Calculations on barium magnesium yttrium oxide (BaMgY2O5) (Immm, no. 71) with HSE12 yield a conduction-band effective mass of 0.70 m_0.
In experiments on MnS2 (Pa-3), the ordered moment is 5 μB (for Mn, 4.2 K). Calculations on MnS2 (Pm) with HSE yield a density of states N(E) averaged over approximately E_F ± 0.4 eV of 0.057 states/eV per atom and a maximum atom-resolved spin moment of 3.240 μB.
With GGA-PBEsol, we obtain for FeCo2Ni2 intermetallic (I4mm, no. 107) a bulk modulus of 222 GPa.
Calculations on NiAuSn6 (C2/m) with optPBE-vdW yield a density of states N(E) averaged over approximately E_F ± 0.4 eV of 0.509 states/eV per atom.
With TPSS, we obtain for lithium niobate-type MgTiO3 a median energy of optical excitations of 6.500 eV.
With GGA-PBEsol, we obtain for Ca substituting for Sr (site 1 of 2) in Sr8Sb5Te (I-4) (1 in 16) a density of states N(E) averaged over approximately E_F ± 0.4 eV of 0.543 states/eV per atom.
With SG4, we obtain for the Zn_In defect (site 1 of 3) in Au4In7Bi intermetallic (P-43m, no. 215) (1 in 14) a ΔE_sub of 0.34 eV.
Calculations on a (100)-oriented surface of hafnium tantalum carbide (HfTaC2) (P4/nmm, no. 129) (9.6 Å film) with GGA-PBEsol yield a specific surface energy of 3.69 J m-2.
With r²SCAN, we obtain for a (111)-oriented surface of scandium aluminum oxide (Sc6Al2O) (Fm-3m, no. 225) (10.1 Å film) a work function Φ of 3.87 eV.
With GGA-PBEsol, we obtain for a (001)-oriented surface of orthorhombic BaCu2Se2 (10.6 Å film) (remark: doubtful: this method may have relaxed the cell to another structure than the given one) a conduction band minimum below the vacuum level of 2.21 eV.
With r²SCAN, we obtain for the F_O defect in barium ruthenium oxide (BaRuO3) (P6_3mc, no. 186) (16.7% F) a lattice parameter a of 5.778 angstrom, a cell length c of 5.050 angstrom, an average distance from the impurity site to the 2 nearest atoms of 2.182 angstrom and a volumetric strain based on volume per atom of -0.351 %.
Calculations on the Mo_Ti^0 defect in TiTa3Mo4 intermetallic (P4/mmm, no. 123) (32-atom cell, from the pure elements) with MACE-MPA-0 (machine-learned potential) yield an energy of formation of -0.20 eV.
With HSE, we obtain for the Au_Ag^0 defect in Au3Ag2In intermetallic (Pmmn, no. 59) (24-atom cell) a density of states N(E) averaged over approximately E_F ± 0.4 eV of 0.225 states/eV per atom.
With WC, we obtain for zirconium nickel silicide (ZrNi5Si) (P4/mmm, no. 123) a density of states N(E) averaged over approximately E_F ± 0.4 eV of 0.343 states/eV per atom.
In experiments on PbTe (Fm-3m), the electron affinity is 4.7 eV. Calculations on the (110) surface of rock-salt PbTe (Fm-3m) (13.7 Å film) with PBE0@PBE yield a conduction band minimum below the vacuum level of 3.46 eV.
With SevenNet-l3i5 (machine-learned potential), we obtain for Hg substituting for In in HfCoPtIn (R3m) (1 in 8) a ΔE_sub of 0.63 eV.
With r²SCAN, we obtain for the (010) surface of InBNP (Cm) (4.5 Å film) a conduction band minimum below the vacuum level of 4.26 eV.
Calculations on a (100) film of MoAl (about 8 Å thick) with vdW-DF-cx yield a density of states N(E) averaged over approximately E_F ± 0.2 eV of 0.880 states/eV per atom.
With DFT-LDA, we obtain for Pb5CdS6 (P-3m1) a calculated largest E_g near the Fermi energy of 0.399 eV and a calculated energy separation between the highest filled and lowest empty states of 0.399 eV.
Calculations on a (110)-oriented surface of SnPtS2Te2 (Imm2, no. 44) (10.8 Å film) with GGA-PBEsol yield a conduction band minimum below the vacuum level of 4.77 eV.
With HSE, we obtain for a (11-20)-oriented surface of Mg4IrPtIn2 intermetallic (P-6m2, no. 187) (4.6 Å film) a work function Φ of 3.71 eV.
With HSE, we obtain for the Ga_Zn defect in LaPdZn intermetallic (Pnma, no. 62) (1 in 8) a density of states N(E) averaged over approximately E_F ± 0.4 eV of 0.533 states/eV per atom.
Calculations on a neutral Pd vacancy in V6CoPd (Pm-3) (32-atom cell, from the pure elements) with MS-B86bl (remark: doubtful: it includes the strain energy of another functional's geometry) yield an energy of formation of 3.87 eV.
Calculations on Mo substituting for V in NaAgV2O4F4 (P2/c) (1 in 8) with PBE0 yield a calculated largest E_g near the Fermi energy of 3.450 eV, a calculated energy separation between the highest filled and lowest empty states of 3.450 eV, a net magnetic moment of the simulation cell (spin only) of 1 μB and a maximum atom-resolved spin moment of 0.780 μB.